{"compound": "orthorhombic thallium(I) fluoride", "space_group": "Pbcm, no. 57", "method": "vdW-DF-cx", "enthalpy of formation [eV/atom]": -1.71, "expt.": "formation enthalpy = -325.5 kJ/mol (rhomb, 298 K)"}